Crystal; Symmetry; Method; Formation energy per atom [eV per atom]
ThIBr3; C2/m; r2SCAN+rVV10; -1.79